Computed values

formula & case & functional & remark & decadic logarithm of the uptake rate ratio r(Co(0001))/r(SiO2) at 150 °C \\
\hline
clean cobalt (0001) versus OH-terminated amorphous SiO2 (4.1 OH/nm²) & initial uptake of tricarbonyl(trimethylenemethane)ruthenium after the inhibitor aniline (100 Pa; a full layer wherever it stays), at 10 Pa precursor & transition-state theory on rev-vdW-DF2//r2SCAN+rVV10 (no better than guessing on published processes) & this method missed its lab check on sticking probabilities; first steps on ideal surfaces, not a film's selectivity; one patch of a glass that a learned potential made; the reference surface relaxed to a lower form; the slab has a lower form; this approach missed its lab check on selectivity; uptake on Co(0001) is rough & -0.6 \\